{"compound": "InGaZnO4:Be (R3m, 25% substitution on the Zn site, [Be] = 3.1×10²¹ cm⁻³)", "system": "Ga and Zn ordered into separate layers, periodic impurities in the neutral charge state, lattice vectors from r2SCAN before doping, SOC off", "method": "r2SCAN meta-GGA", "remark": "not checked against measurements", "conduction-band velocity normalised to the undoped value, after correction for supercell folding, at the energy to which one electron per dopant would fill the band": 0.97, "Bloch character of the unfolded conduction band at the filling level for one electron per dopant atom [%]": 95, "contribution of beryllium orbitals to the conduction band at the hypothetical Fermi surface for one electron per dopant [%]": 0.7, "projected weight of the undoped conduction band on the atom to be replaced, at the level one electron per dopant would reach [%]": 1.9}
{"compound": "Si3Ge (P-4m2) with Al on 12.5% of the Ge sites (1.5×10²¹ cm⁻³)", "system": "ordered alloy, periodic array of neutral dopants, at the undoped r2SCAN lattice, no spin-orbit coupling", "method": "LAK on r2SCAN geometries", "remark": "not checked against measurements", "Fermi velocity relative to that of the undoped band, corrected for supercell zone folding": 0.97, "unfolded-band spectral weight at k_F [%]": 81, "Al-projected weight of the band at E_F [%]": 6.2, "projection of the pristine host band onto the atom the dopant replaces, at the Fermi surface [%]": 4.2}
{"compound": "SiGe (F-43m) with 6.25% of the Si atoms replaced by Sb (1.5×10²¹ cm⁻³)", "system": "ordered alloy, neutral dopants in a periodic supercell, undoped r2SCAN lattice parameters, without SOC", "method": "LAK on r2SCAN geometries", "remark": "not checked against measurements", "Fermi velocity relative to that of the undoped band, corrected for supercell zone folding": 1, "unfolded-band spectral weight at k_F [%]": 92, "Sb-projected weight of the band at E_F [%]": 9.1, "projection of the pristine host band onto the atom the dopant replaces, at the Fermi surface [%]": 3.0}
{"compound": "4H-SiC (P63mc) with P on 2.08% of the Si sites (1.0×10²¹ cm⁻³)", "system": "periodic array of neutral dopants, site beside 4 C (quasi-cubic), at the undoped r2SCAN lattice, site symmetry 3m, no spin-orbit coupling", "method": "r2SCAN meta-GGA", "remark": "not checked against measurements; another form is close in energy, and other methods may prefer it", "Fermi velocity relative to that of the undoped band, corrected for supercell zone folding": 0.97, "unfolded-band spectral weight at k_F [%]": 98, "P-projected weight of the band at E_F [%]": 3.8, "projection of the pristine host band onto the atom the dopant replaces, at the Fermi surface [%]": 1.2}
{"compound": "gallium-doped 4H-SiC (P6_3mc) containing 1.0×10²¹ cm⁻³ of substitutional Ga_Si (2.08% of that sublattice)", "system": "uncharged dopants in a regular array, each on a hexagonal site next to 4 carbon atoms, r2SCAN lattice as before doping, 3m symmetry at the dopant, SOC ignored", "method": "HSE06 on r2SCAN geometries", "remark": "not checked against measurements; another form is close in energy, and other methods may prefer it", "Fermi velocity relative to that of the undoped band, corrected for supercell zone folding": 0.95, "unfolded-band spectral weight at k_F [%]": 83, "Ga-projected weight of the band at E_F [%]": 4.0, "projection of the pristine host band onto the atom the dopant replaces, at the Fermi surface [%]": 0.5}
{"compound": "Si:Pb (Fd-3m, [Pb] = 7.7×10²⁰ cm⁻³, 1.56% of Si sites)", "system": "without spin-orbit coupling, periodic arrangement of neutral dopant atoms, undoped bulk r2SCAN cell dimensions", "method": "r2SCAN meta-GGA", "remark": "not checked against measurements", "conduction-band velocity normalised to the undoped value, after correction for supercell folding, at the energy to which one electron per dopant would fill the band": 1, "Bloch character of the unfolded conduction band at the filling level for one electron per dopant atom [%]": 94, "contribution of lead orbitals to the conduction band at the hypothetical Fermi surface for one electron per dopant [%]": 2.6, "projected weight of the undoped conduction band on the atom to be replaced, at the level one electron per dopant would reach [%]": 1.6}
{"compound": "Ge:Bi (Fd-3m, 3.12 at.% substitutional, N_Bi = 1.4×10²¹ cm⁻³)", "system": "neutral dopants in a periodic supercell, undoped r2SCAN lattice parameters, without SOC, CBM taken at L", "method": "HSE06 on r2SCAN geometries", "remark": "not checked against measurements", "Fermi velocity relative to that of the undoped band, corrected for supercell zone folding": 1.01, "unfolded-band spectral weight at k_F [%]": 85, "Bi-projected weight of the band at E_F [%]": 8.6, "projection of the pristine host band onto the atom the dopant replaces, at the Fermi surface [%]": 3.1}
{"compound": "InAs:Ge (F-43m, N_Ge = 6.6×10²⁰ cm⁻³, 3.7% of As sites)", "system": "neutral dopants in a periodic supercell, lattice constants fixed at the undoped r2SCAN+rVV10 values, without SOC", "method": "LAK on r2SCAN geometries", "remark": "not checked against measurements", "Fermi velocity relative to that of the undoped band, corrected for supercell zone folding": 0.99, "unfolded-band spectral weight at k_F [%]": 81, "Ge-projected weight of the band at E_F [%]": 11, "projection of the pristine host band onto the atom the dopant replaces, at the Fermi surface [%]": 2.7}
{"compound": "β-Ga2O3:H (C2/m) with [H] = 1.6×10²¹ cm⁻³ (2.78% of the O sites)", "system": "periodically repeated neutral dopants, site with 3 Ga neighbors (1 tetrahedrally coordinated), r2SCAN lattice constants of the pristine host, site symmetry m, no SOC", "method": "LAK on r2SCAN geometries", "remark": "not checked against measurements; another form is close in energy, and other methods may prefer it", "Fermi velocity relative to that of the undoped band, corrected for supercell zone folding": 0.77, "unfolded-band spectral weight at k_F [%]": 74, "H-projected weight of the band at E_F [%]": 0.7, "projection of the pristine host band onto the atom the dopant replaces, at the Fermi surface [%]": 1.4}
{"compound": "InP:C (F-43m, N_C = 3.1×10²⁰ cm⁻³, 1.56% of P sites)", "system": "neutral dopants in a periodic supercell, lattice constants fixed at the undoped r2SCAN+rVV10 values, without SOC", "method": "TASK on r2SCAN geometries", "remark": "not checked against measurements", "Fermi velocity relative to that of the undoped band, corrected for supercell zone folding": 0.98, "unfolded-band spectral weight at k_F [%]": 98, "C-projected weight of the band at E_F [%]": 1.9, "projection of the pristine host band onto the atom the dopant replaces, at the Fermi surface [%]": 1.2}
{"compound": "β-Ga2O3 (C2/m) with F on 5.56% of the O sites (3.2×10²¹ cm⁻³)", "system": "periodic array of neutral dopants, site beside 3 Ga (1 of them tetrahedral), at the undoped r2SCAN lattice, site symmetry m, no spin-orbit coupling", "method": "HSE06 on r2SCAN geometries", "remark": "not checked against measurements; another form is close in energy, and other methods may prefer it", "Fermi velocity relative to that of the undoped band, corrected for supercell zone folding": 1.04, "unfolded-band spectral weight at k_F [%]": 94, "F-projected weight of the band at E_F [%]": 3.2, "projection of the pristine host band onto the atom the dopant replaces, at the Fermi surface [%]": 3.2}
{"compound": "Nb-substituted ZnO (P63mc, Zn-site dopant fraction 6.25%, dopant concentration 2.6×10²¹ cm⁻³)", "system": "without spin-orbit coupling, periodic arrangement of neutral dopant atoms, undoped bulk r2SCAN cell dimensions", "method": "HSE06 on r2SCAN geometries", "remark": "not checked against measurements", "Fermi velocity relative to that of the undoped band, corrected for supercell zone folding": 1.01, "unfolded-band spectral weight at k_F [%]": 93, "Nb-projected weight of the band at E_F [%]": 3.3, "projection of the pristine host band onto the atom the dopant replaces, at the Fermi surface [%]": 2.7}